Calculated properties

Compound  Space group  System  Functional  Remark  Result
methylated amorphous SiO<sub>2</sub> with 2.8 × 10¹⁴ Si-CH<sub>3</sub>/cm² and 1.4 × 10¹⁴ OH/cm² (SiOCH model)  -  (2,4-dimethylpentadienyl)(ethylcyclopentadienyl)ruthenium adsorbed on a full inhibitor layer of butylphosphonic acid (bound by BuPO3H2 + OH* → PC4H10O3* + H2O; 0.7 per nm²), at a gas pressure of 10 Pa, in a 1.45 nm² simulation cell  transition-state theory on HSE06-D3(BJ)//r2SCAN+rVV10  not checked against measurements; one patch of a glass that a learned potential made; the slab may have a lower form; with estimated vibrations  log10 of the equilibrium fractional coverage by the intact molecule at 250 °C, ignoring reactions -6.5
amorphous InGaZnO4 of low density (4.75 g/cm³)  -  O atom (bonded to 1 Ga and 2 Zn; 2.88 Å from the defect) at an O vacancy holding one H (charge +1; as H on metal; the missing O was bonded to 2 In and 1 Ga; nearest metals Ga at 1.7 Å, In at 2.0 Å, In at 2.4 Å, Ga at 3.3 Å and Zn at 3.8 Å)  r2SCAN  such values missed their lab check; a learned potential made the glass  nuclear quadrupole coupling constant C_Q of ¹⁷O 4.55 MHz; electric-field-gradient (EFG) asymmetry η 0.81
PF<sub>3</sub>* dissociation to PF<sub>2</sub>* + F* on the CoAl(110) surface exposing both Al and Co  -  -  r2SCAN+rVV10//rev-vdW-DF2  not checked against measurements; the slab's lower magnetic state isn't used  ΔE<sub>r</sub> (each adsorbed species calculated separately) -0.46 eV
clean Ir(111)  -  intact adsorbed acetic acid, surface coverage 0.98 nm⁻²  r2SCAN on r2SCAN+rVV10 geometries  -  surface work function in the presence of the adsorbate 4.42 eV
IrCl₃ + Si₂H₆ → IrHCl₂ + SiH₃SiH₂Cl ligand-exchange transition state in the gas phase  -  on the triplet potential energy surface  ωB97X-D3(BJ)  -  Ir···Cl separation in the bond undergoing cleavage 2.38 Å; Mayer bond order (MBO) of the Ir–Cl bond being broken 0.56; Si···H separation in the bond undergoing cleavage 3.32 Å; Mayer bond order (MBO) of the Si–H bond being broken 0.00; length of the forming Ir–H bond 1.59 Å; Ir–H Mayer bond order (forming bond) 0.87
scandium trialuminide (Al<sub>3</sub>Sc)  Pm-3m  Ni substituting for Al at the (111) antiphase boundary, shift vector (1/2)[1-10], taking its bulk site as zero  PBEsol on rescaled r2SCAN geometries (VASP)  not checked against measurements  site energy at 1.1 Å from the fault center with 8 Al and 4 Sc neighbors 0.277 eV; site energy at 1.1 Å from the fault center with 9 Al and 3 Sc neighbors 0.127 eV
gaseous IrOCl  -  name: chlorooxoiridium  ωB97M-V//ωB97X-D3(BJ)  a ground state's spin is unsure  change in anion energy upon geometry optimization from the neutral structure -0.18 eV
gaseous AsFCl2  -  name: dichlorofluoroarsine  r2SCAN-D4//ωB97X-D3(BJ)  this method's mean absolute error is over its lab check's limit  ionisation energy (vertical) 10.98 eV
ion-pair production in the gas phase (e + SnCl<sub>4</sub>(OH<sub>2</sub>) → H<sub>2</sub>O⁺ + SnCl<sub>4</sub>⁻ + e)  -  -  r2SCAN-D4//ωB97X-D3(BJ)  not checked against measurements  reaction threshold energy from thermochemistry at 0 K 10.07 eV
isolated neutral Al–Pd atom pair  -  lowest electronic state found, unrestricted calculation  scalar-relativistic r2SCAN  -  expectation value of S² at a separation of 1.1 Å 0.75; expectation value of S² at a separation of 1.2 Å 0.76; expectation value of S² at a separation of 1.3 Å 0.76; expectation value of S² at a separation of 1.4 Å 0.76; expectation value of S² at a separation of 1.5 Å 0.76; expectation value of S² at a separation of 1.6 Å 0.76
Ni(CHO<sub>2</sub>)(H<sub>2</sub>O)<sub>5</sub>⁺ (aq)  -  octahedral, triplet, ligand bound by 1 carboxyl O; ligand, in any protonation state: formate  B3LYP-D4/C-PCM with 12 explicit outer waters  -  average Ni–O(carboxyl) bond length 2.101 Å; ⟨r(Ni–OH2)⟩ 2.098 Å; number of H-bonds donated by the solute to the outer waters 9; total number of HBs accepted from the outer solvating waters 4
silicon (Si)  -  vacancy–oxygen complex (V<sub>Si</sub>–O<sub>i</sub>), charge -1, spin 1/2, about C2v symmetry, nucleus: Si with 4 Si at 2.35 to 2.36 Å, 3.94 Å from the atom with the most spin, mean of 4 alike  r2SCAN on HSE06 geometries  -  spin-up minus spin-down electron count in the atom's Voronoi cell 0.018 electrons